Calculated properties

Within r²SCAN+rVV10, a neutral Ni-on-Zr antisite defect (10-fold site) in As2Ni4Sb2Zr3 in Fmm2 (33-atom simulation cell) (remark: doubtful: the moment doesn't fit the electron count, so bands are partly filled on this k-mesh) is found to have a M_tot per cell of 2.441 μB and a largest single-site spin moment (m_max) of 1.055 μB.
Within DFT-PBEsol, a slab cut parallel to the (11-20) plane of AsC2GeZr4 (t ≈ 8 Å, outermost Zr atoms replaced with Hf) is found to have a density of states within about 0.2 eV of the Fermi energy of 0.418 states/eV per atom.
Cm3CdO4 in Pm-3m was studied in DFT-HSE06 (remark: not the ground state), where its magnetic moment per atom equals 2.71 Bohr magnetons per atom.
Within DFT-r2SCAN, the (100) surface of Be2Zn3SSe4 in I-4m2 (5.7 Å film) is found to have a CBM depth below vacuum of 3.78 eV.
The (1 0 0) surface of Ga4LaSc2 in Immm (film 4.1 angstroms in thickness) was studied in DFT-PBEsol, where its surface formation energy equals 1.36 J/m2.
Within DFT (LDA), a Bi atom occupying a Ge lattice site (site 2 of 6) in CGe6Si5 in Pm (1/12 substitution) (remark: doubtful: it includes the strain energy of another functional's geometry) is found to have a substitution energy of 1.62 eV.
The (11-20) surface of Hf2CBi in P63/mmc (8.5 Å film) was studied in DFT-HSE06 (remark: doubtful), where its density of states within about 0.2 eV of the Fermi energy equals 0.349 states/eV per atom.
Co7FeTi8 in I4/mmm (close dopant pair) was studied in DFT-PBEsol, where its density of states within about 0.4 eV of the Fermi energy equals 1.025 states/eV per atom, its spin polarisation near the Fermi level equals 17.15 %, its M_tot per cell equals 11 μB, its largest single-site spin moment (m_max) equals 0.930 μB and its pair interaction energy (negative = attractive) equals 0.007 eV.
A neutral Ga-on-In antisite (site 5 of 6) in ScIn6GaN8 in Pm (32-atom cell, from the pure elements) was studied in DFT-PBEsol, where its defect formation energy equals -0.88 eV.
Within DFT-PBEsol, a slab cut parallel to the (0001) plane of CuPt2 (slab thickness of about 13 Å) is found to have a WF of 5.79 eV.
Within DFT-HSE06, CaCu6O8 in Fm-3m (remark: doubtful: a missing or small moment may come from starting with too little spin, or none) is found to have a density of states within about 0.4 eV of the Fermi energy of 0.349 states/eV per atom.
Within DFT-r2SCAN, a Ti atom occupying a vanadium lattice site in LiRb2S4V in Fddd (1/4 substitution) is found to have a substitution energy of 0.24 eV.
Within DFT-HSE06, an Y atom occupying a Ba lattice site in BaFeO3 in Pm-3m (1/7 substitution) is found to have a density of states within about 0.4 eV of the Fermi energy of 0.084 states/eV per atom, a spin polarisation near the Fermi level of 99.95 %, a M_tot per cell of 29 μB and a largest single-site spin moment (m_max) of 3.719 μB.
Within DFT-PBEsol, AlGaMgO4 in Imma is found to have a low-frequency dielectric constant of 9.2.
Sn3Bi12S20Cl in P31m was studied in r²SCAN+rVV10, where its cell parameter a equals 7.036 angstrom and its lattice constant c equals 21.88 angstrom.
A neutral Cl interstitial in Rb2PdF2Cl2 in Pmm2 (28-atom cell, from the pure elements) was studied in DFT-PBEsol, where its defect formation energy equals 0.59 eV.